First-principles data

| crystal | space group | method | E_surf [J/m²] |
|---|---|---|---|
| (10-11)-oriented Ga6WTa9C2 surface | P312 | r2SCAN | 2.6 |